Simulation summary

| crystal | space group | functional | calculated energy band gap [eV] |
|---|---|---|---|
| ZnGeIn2O5 | P3m1 | r2SCAN+rVV10 | 0.74 |